Simulation summary

Within r2SCAN meta-GGA, CdCl12Cs4Sc2 (space group R-3m) (under +3.38% shear between [11-20] and [1-100]) (remark: doubtful) is found to have a harmonic mean of the directional hole effective masses of 1.799 m₀.